Simulation summary

crystal	symmetry	case	functional	remark	result
RbZn5	P6/mmm	-	PET-MAD-S 1.6 (machine-learned potential)	-	cell volume per atom 20 Å³/atom
silver gold aluminum oxide AgAuAl2O4	P-6m2, no. 187	-	r2SCAN	-	cell volume per atom 11 Å³/atom
CsO4I	I41/amd	-	PBEsol	-	directionally averaged hole effective mass (harmonic mean) 4.154 m_e; ω_max(Γ) of the simulation cell 841.6 cm⁻¹
ZrTiFeAl3 intermetallic	R3m, no. 160	-	MVS	-	magnetic moment 0.7 Bohr magnetons per atom
MgZr4Ag intermetallic	P4/mmm, no. 123	-	LDA (VWN)	-	DOS within ~0.2 eV of E_F 0.978 states/eV per atom
BaZnInGa2 intermetallic	Imm2, no. 44	-	r2SCAN	-	λ_e-ph 0.501; mean free path l_e of conduction electrons at room temperature 7.773 nm
Ca2Pd2Li intermetallic	Immm, no. 71	-	HSE06	without LO-TO splitting	highest Γ-point phonon frequency 376 cm⁻¹
B2 AlPd	Pm-3m, no. 221	+2.4% (001) biaxial strain	LDA	doubtful: the k-mesh, or the interpolation on it, may be too coarse	cell volume per atom 14 Å³/atom